Calculated properties

| Formula | Space group | Theory | RPA underestimation of the cohesive energy [eV per atom] |
|---|---|---|---|
| C6H14N4 | C2/c, no. 15 | derived from diffusion Monte Carlo on cohesion (with LDA's fixed nodes) and from the RPA on formation and cohesion (on r2SCAN's orbitals) | 0.20 |
| AlF3 | Pm-3m | derived from diffusion Monte Carlo on cohesion (with LDA's fixed nodes) and from the RPA on formation and cohesion (on r2SCAN's orbitals) | 0.28 |
| AlCNSi | Pmc2_1, no. 26 | derived from diffusion Monte Carlo on cohesion (with LDA's fixed nodes) and from the RPA on formation and cohesion (on r2SCAN's orbitals) | 0.29 |
| NaC2H3N4·2H2O | P-1, no. 2 | derived from diffusion Monte Carlo on cohesion (with LDA's fixed nodes) and from the RPA on formation and cohesion (on r2SCAN's orbitals) | 0.20 |
| Be2SeTe | R3m, no. 160 | derived from diffusion Monte Carlo on cohesion (with LDA's fixed nodes) and from the RPA on formation and cohesion (on r2SCAN's orbitals) | 0.13 |
| rock-salt BaS | Fm-3m, no. 225 | derived from diffusion Monte Carlo on cohesion (with LDA's fixed nodes) and from the RPA on formation and cohesion (on r2SCAN's orbitals) | 0.19 |
| As3Mg2PSi2 | C2, no. 5 | derived from diffusion Monte Carlo on cohesion (with LDA's fixed nodes) and from the RPA on formation and cohesion (on r2SCAN's orbitals) | 0.12 |
| MgBe2Se3 | Cmc21 | derived from diffusion Monte Carlo on cohesion (with LDA's fixed nodes) and from the RPA on formation and cohesion (on r2SCAN's orbitals) | 0.18 |